Simulation summary

compound, case, theory, remark, "E^f at EF of the metal electrode, vs. O2 molecules [eV]", "E_scav of this O onto an interior N site of the electrode, that N pushed towards or into the interface (negative = favourable) [eV]", energy change on transferring O from this site to a pre-existing N vacancy in the gate metal (negative if favorable) [eV], ΔE_seg of O from this site to the nearer interface (negative = favourable) [eV]
oxygen vacancy in TiN(001)/m-HfO2(010)/TiN(001) stack (+3.7 O/nm²), "4.3 Å from the electrode's outer plane at interface 2, in the monoclinic HfO2, at a site bonded to 4 Hf, 9.4×10¹³ per cm²", r²SCAN, one site in one model; includes a wider rearrangement of the stack; not checked against measurements, 5.37, 6.29, 1.02, 3.01